{"formula": "Mg3CdTe4", "sg": "P-43m", "case": "interstitial As, an ordered alloy, in the growth that favours it most, with chemical potentials relative to the elements of 0 eV for As", "xc": "r2SCAN+rVV10 with HSE06 band edges", "remark": "a lower state may be missing; not checked against measurements", "formation energy with Fermi level at valence band top (charge +2) [eV]": 0.86, "formation energy with Fermi level at valence band top (charge +1) [eV]": 1.13, "formation energy with Fermi level at valence band top (charge 0) [eV]": 2.51, "formation energy with Fermi level at valence band top (charge -1) [eV]": 3.96, "formation energy with Fermi level at valence band top (charge -2) [eV]": 7.48, "formation energy with Fermi level at valence band top (charge -3) [eV]": 10.10}
{"formula": "Mo(110), with half a layer of O in threefold hollows (2×1)", "case": "one impact of a neutral 35 eV Ar atom, incident along the normal, aimed at a point 0.1 Å from the middle of the widest gap between the top atoms, on a line that passes 1.57 Å from Mo 0.1 Å below the top and 1.60 Å from Mo 0.1 Å below the top, slab at 0 K, depths below the host's highest atom, negative above it", "xc": "r2SCAN molecular dynamics", "remark": "one trajectory, not a mean", "kinetic energy of the slab (at 36.5 fs) [eV]": 9.88, "kinetic energy of the slab (at 51.4 fs) [eV]": 15.83, "kinetic energy of the slab (at 74.4 fs) [eV]": 12.05, "kinetic energy of the slab (at 104.3 fs) [eV]": 9.04, "kinetic energy of the slab (at 132.5 fs) [eV]": 6.16, "kinetic energy of the slab (at 159.8 fs) [eV]": 9.10}
{"formula": "HCO adsorbed on Rh(111) precovered with 1.3 hfac per nm²", "case": "1.57 nm² cell, hfac: hexafluoroacetylacetonate", "xc": "rev-vdW-DF2", "remark": "this method missed its lab check on clean surfaces", "formation energy (against CH4(g), H2O(g) and H2(g)) [eV]": 1.17}
{"formula": "RhSi", "sg": "Pnma", "case": "I migration by the interstitial mechanism, at rest I takes a site of Si and pushes that atom out, in the fastest direction, along [010], under 1 bar each of HI and H2, as if the solution stayed dilute and no compound formed", "xc": "PBEsol + harmonic transition-state theory on rescaled r2SCAN geometries and vibrations", "remark": "not checked against measurements; the lowest interstitial has a host atom off its site, which may take a high barrier to reach; the small cell strains the interstitial, raising its energy; the small cell strains the saddle, raising its energy; one saddle of the network is mostly a move of host atoms, with an assumed prefactor; a lower path may have been missed", "log10 of the permeability in atoms/(m s) (100 °C)": -99.7, "log10 of the permeability in atoms/(m s) (400 °C)": -47.8, "log10 of the permeability in atoms/(m s) (800 °C)": -23.6}
{"formula": "BN", "sg": "F-43m", "case": "C on N's site next to O on N's site, charge 0, Cs symmetry, atom: the defect's C, with 4 B as neighbours", "xc": "PBEsol at r2SCAN's lattice", "single-atom (Einstein) wavenumber (stiffest axis, with all other atoms held) [cm-1]": 1031}
{"formula": "OH-terminated α-cristobalite SiO2(101) with 4.9 OH nm⁻² as single silanols", "case": "reaction O-SiH2(SiH3)* + H2O → O-SiH2(OH)* + SiH4 (co-reactant's ligand exchange; following O-H* + Si3H8 → O-SiH2(SiH3)* + SiH4; the grafted Si is bonded to one O of the surface), 1.63 nm² supercell", "xc": "r2SCAN+rVV10", "H-Si distance at the transition state (a bond that the reaction forms) [Å]": 2.34, "Si-O distance at the transition state (a bond that the reaction forms) [Å]": 1.77, "O-H distance at the transition state (a bond that the reaction breaks) [Å]": 1.01, "Si-Si distance at the transition state (a bond that the reaction breaks) [Å]": 2.91, "lower bound on the transition state's imaginary frequency [cm-1]": 278}
{"formula": "H/Ge(100)-(2×1) with H-Ge-Ge-H dimers", "case": "etch step (*Ge)2(*GeH)GeBr + HBr(g) → (*Ge)(*GeH)GeBr2 + *GeH (HBr breaking the Ge-Ge back bond), 1.28 nm² surface cell", "xc": "r2SCAN+rVV10", "remark": "not checked against measurements", "reaction energy (from the separated reactants to the product) [eV]": 0.07}
{"formula": "Nb_Hf in a stack of (010)-oriented m-HfO2 between (110)-oriented Mo electrodes", "case": "2.4 Å from the outermost electrode layer at interface 1, site with 1 Mo + 5 O nearest neighbours, areal density 9.4×10¹³ cm⁻²", "xc": "r2SCAN", "remark": "one site in one model; includes another atom's leaving its site; only its sign was checked against measurements", "shift of the electron barrier (positive if the effective work function rises) [eV]": 0.05}
{"formula": "bare tetragonal SrTiO3(001), SrO-ended, after 2.5 O per nm² were each replaced by 2 F", "case": "reaction O(surface) + 2 HF(g) → 2 F(surface) + H2O(g), 1.21 nm² surface cell", "xc": "RPBE//r2SCAN+rVV10", "remark": "not checked against measurements", "mean reaction energy (from zero up to this coverage) [eV]": -2.46, "mean reaction energy (from 0.8 per nm² up to this coverage) [eV]": -2.39}
{"formula": "Si", "case": "carbon-aluminum pair (C_i–Al_Si), net spin moment: 1 μB for charge 0, 0 μB for charge -1, metastable defect configuration for charge -1", "xc": "HISS", "remark": "such values missed their lab check", "relaxation energy (charge 0, from the geometry of charge -1) [eV]": 0.13, "Huang Rhys factor (charge 0, from the geometry of charge -1)": 3.5, "effective phonon energy (charge 0, along the 0/-1 configuration coordinate) [meV]": 36, "relaxation energy (charge -1, from the geometry of charge 0) [eV]": 0.13, "Huang Rhys factor (charge -1, from the geometry of charge 0)": 3.4, "effective phonon energy (charge -1, along the 0/-1 configuration coordinate) [meV]": 38}
{"formula": "the reaction Si2Cl6* → 2 SiCl3* on Ni/Si-terminated NiSi(111) precovered with 1.9 dmap per nm²", "case": "1.54 nm² cell, dmap: 1-dimethylamino-2-propoxide", "xc": "rev-vdW-DF2", "remark": "this method missed its lab check on clean surfaces' barriers; the layer has a lower arrangement that the search missed; only an estimate, as no saddle converged", "activation barrier from the adsorbed reactant [eV]": 1.35, "energy of the transition state relative to the gas-phase reactant [eV]": 0.79}
{"formula": "ZrSi2", "sg": "Cmcm", "case": "tantalum replacing silicon (Ta_Si), most favorable crystallographically distinct site, rich conditions limited only by the pure elements or spontaneous vacancies, no other intermetallics or compounds included", "xc": "r2SCAN", "remark": "not checked against measurements", "solution energy (Zr-rich, Ta from bulk Ta) [eV]": 0.81, "solution energy (Si-rich, Ta from bulk Ta) [eV]": 1.60}
{"formula": "a-In-Zn-O (cation ratio In:Zn = 1:5)", "case": "O atom (bonded to 1 In and 4 Zn; 3.97 Å from the defect) at interstitial H (charge +1; as a hydroxyl; nearest metals Zn at 2.2 Å, Zn at 2.4 Å, Zn at 2.5 Å, Zn at 2.6 Å and Zn at 3.0 Å)", "xc": "HSE06 on r2SCAN geometries", "remark": "such values missed their lab check; a learned potential made the glass; includes a lasting rearrangement of the glass", "quadrupole coupling C_Q of ¹⁷O [MHz]": -2.28}
{"formula": "Dy-doped rutile TiO2 with 1 Dy replacing Ti and 1 interstitial H per 16 formula units", "case": "lowest in energy of the arrangements tried, cell shape and volume relaxed, space group P1", "xc": "r2SCAN+rVV10", "remark": "not checked against measurements; the rutile cell can't hold a distortion that may lower it", "effective coordination number of Dy": 6, "largest displacement of Dy from its ideal site [Å]": 0.13, "largest displacement of O from its ideal site [Å]": 0.34, "mean bond length of H [Å]": 0.980, "shortest bond of H [Å]": 0.980, "effective coordination number of H": 1}
{"formula": "HfC", "sg": "Fm-3m", "case": "aluminum replacing carbon (Al_C)", "xc": "r2SCAN", "remark": "not checked against measurements", "solution energy (against bulk Al and diamond) [eV]": 5.34}
{"formula": "initially bare amorphous HfO2, then modified (O replaced by 2 F: 0.8 per nm²)", "case": "recoil ejection of Hf from the surface, kick along the outward normal to the Hf atom, which has 5 Hf-O and 1 Hf-F bonds to the surface and lies 1.08 Å below the highest atom, 1.19 nm² cell at 0 K, one trajectory after a recoil of 19.77 eV, the departing fragment being the kicked atoms with any ligands that hung on them, less any that have broken away", "xc": "r2SCAN molecular dynamics", "remark": "a learned potential made the glass", "magnetic moment within the departing fragment's atomic spheres (at 109.08 fs) [μB]": 0.00, "magnetic moment within the departing fragment's atomic spheres (at 139.98 fs) [μB]": 0.00, "magnetic moment within the departing fragment's atomic spheres (at 170.22 fs) [μB]": 0.00, "magnetic moment within the departing fragment's atomic spheres (at 207.82 fs) [μB]": 0.00, "magnetic moment within the departing fragment's atomic spheres (at 246.99 fs) [μB]": 0.00}
{"formula": "CH4 adsorbed on Al-terminated γ-TiAl(110) precovered with 10.2 CH3 per nm²", "case": "surface cell area 1.37 nm²", "xc": "r2SCAN+rVV10//rev-vdW-DF2", "remark": "the same calculation in rev-vdW-DF2 missed its lab check on clean surfaces; the surface itself rearranges; the layer rearranges into a lower form than its reference; may include a further rebuilding of the surface; the slab's lower magnetic state isn't used", "adsorption energy (negative if bound) [eV]": -0.11, "change in adsorption energy from the clean surface (positive if weaker) [eV]": 0.00}
{"formula": "intermediate in the aqueous cleavage of the Si-O bond of Si(NH2)2(OH)-OSiH3 (a cluster model of silicon oxynitride) by H2PO4⁻", "case": "3 further explicit waters, etchant at 1 mol/L, associative path; at this point: adduct", "xc": "ωB97M-V/SMD//B3LYP-D4", "Si-O Wiberg bond order (bond to the leaving group)": 0.67, "intrinsic atomic orbital charge on the central Si [e]": 1.80, "intrinsic atomic orbital charge on the leaving O [e]": -1.02}
{"formula": "cubic Y2O3", "sg": "Ia-3", "case": "silicon-nitrogen pair (Si_Y–N_O), charge 0, C1 symmetry, atom: the defect's Si, with 3 O and 1 N as neighbours", "xc": "r2SCAN", "on-site force constant (stiffest axis, with all other atoms held) [eV/Å²]": 33.4, "on-site force constant (middle axis, with all other atoms held) [eV/Å²]": 27.7, "on-site force constant (softest axis, with all other atoms held) [eV/Å²]": 26.7}
{"formula": "HfO2/SiO2 on (001) Si0.75Ge0.25 coherently strained to silicon", "case": "Si atom (bonded to 2 O at 1.64 to 1.67 Å and 2 Si at 2.34 to 2.39 Å; bonded to the added O; 0.4 Å into the Si0.75Ge0.25 from the Si0.75Ge0.25/SiO2 interface at the channel's upper face) at an O vacancy with added H and OH (charge 0; 0.2 Å into the amorphous SiO2 from the Si0.75Ge0.25/SiO2 interface at the channel's upper face) in a stack", "xc": "HSE06 ΔSCF", "remark": "atoms' shifts narrowly missed their lab check; one small model of the interface; the alloy is an ordered stand-in; the frozen core made Si's shifts 12% too large in test molecules", "core-level Si 2p binding-energy shift (relative to the mean line inside the Si0.75Ge0.25 without the defect) [eV]": 1.91}
{"formula": "MgCl2 (top)/PtS2 (bottom) bilayer with antiparallel alignment and AbC BaC stacking", "case": "stacking notation starts at the bottom, capitals mark anions, common in-plane lattice imposed on the layers", "xc": "r2SCAN+rVV10", "remark": "not checked against measurements", "energy relative to AbC AcB stacking [meV per unit cell]": -0.36, "interlayer spacing between the facing atomic planes [Å]": 3.138, "electrostatic potential step (vacuum above minus below) [mV]": 137.8, "interlayer shear mode of rigid layers [cm-1]": 18.3, "interlayer breathing mode of rigid layers [cm-1]": 36.4, "electron transfer from the lower layer to the upper [×10¹² cm⁻²]": -3.49}
{"formula": "bixbyite In2O3", "case": "vacancy-fluorine pair (V_In–F_O), In site surrounded by 6 O atoms averaging 2.19 Å away, m_tot(q = -1) = 1 μB, m_tot(q = -2) = 0 μB", "xc": "HSE06", "remark": "one charge is never the lowest (negative U); such barriers missed their lab check, and real ones can be far lower", "classical capture barrier from the configuration-coordinate curves (electron capture at charge -1) [eV]": 0.01, "Marcus capture barrier (electron capture at charge -1) [eV]": 0.00}
{"formula": "reaction ZrHCp2Cl* → ZrCp2Cl* + H* on Al-terminated D023-ZrAl3(110)", "xc": "r2SCAN+rVV10//rev-vdW-DF2", "remark": "this method puts whole depositions too far uphill", "reaction energy (each species adsorbed separately) [eV]": 0.24}
{"formula": "otherwise hydrogen-terminated Ge(001) 2x1 surface", "case": "reaction SiH2Cl2(g) → SiH2Cl* + Cl* (dissociative adsorption; SiH2Cl goes to the Ge atom and Cl to the B atom) at the two atoms of one dimer (bare Ge and bare B), 2.56 nm² surface cell", "xc": "r2SCAN+rVV10", "remark": "not checked against measurements", "adsorption energy before reaction (negative if bound) [eV]": -0.38}